DFT results

Formula & System & Theory & Remark & Molecular adsorption energy (negative if bound) [eV] \\
\hline
a-SiO$_{2}$ (4.1 OH/nm²) & bis(ethylcyclopentadienyl)ruthenium adsorbed on a full inhibitor layer of (diethylamino)trimethylsilane (bound by SiMe3(NEt2) + H* → SiC3H9* + C4H11N; 2.8 per nm²), less one molecule per cell,, 1.45 nm² cell & HSE06-D3(BJ)//r2SCAN+rVV10 & not checked against measurements; one patch of a glass that a learned potential made; the slab has a lower form & -0.92 \\